Computed values

Q: What does DFT-PBEsol give for GaCl2 (Pnna) (+3% biaxial strain in the (001) plane, other dimensions held)?
A: The average electron effective mass is 1.37 m0.

Task: estimate the GLLB-SC result for ZnInAlO4 (Imma) (-4.5% strain applied along the [010] axis).
Answer: average electron effective mass 0.32 m0